First-principles data

r2SCAN+rVV10 with HSE06 band edges run on ZnAs2(010) [P2_1/c] covered by Bi2O2Te(103) [I4/mmm] finished: conduction band offset ΔEc (positive if lower in ZnAs2) = -0.26 eV
DFT (r2SCAN) run on Mg6PtAu2 (Immm), 197Au Mössbauer spectrum finished: quadrupole splitting (QS) at the Au site = 0.13 mm/s
DFT (r2SCAN) run on CsYb2F7 (No. 65) finished: computed E_gap = 1.0 eV
DFT (r2SCAN) run on Ba8InSn2 (No. 71), Mössbauer hyperfine parameters of 119Sn finished: isomer shift at Sn nuclei (CaSnO3 or SnO2 standard) = 1.95 mm/s
DFT (r2SCAN) run on SrMg5Pt2 (Immm) finished: Vzz at the Pt nucleus = -6.01 ×10²¹ V/m², asymmetry parameter η of the Pt EFG tensor = 0.35
r2SCAN+rVV10 run on Sb(0001) deposited on TiO2-terminated SrTiO3(001) (cubic perovskite structure) (remark: this method failed a lab check: a work of adhesion's change between two substrates) finished: contact angle = 78 deg
r2SCAN+rVV10 run on Ba5P3 (P63/mcm) finished: energy offset ΔE to the next same-spin valence band = 0.00 eV
r2SCAN + spin-orbit coupling run on V2NiPd8 (C2/m) finished: magnetic anisotropy energy density = 0.12 MJ/m³, magnetocrystalline anisotropy (MCA) = 0.040 meV per magnetic atom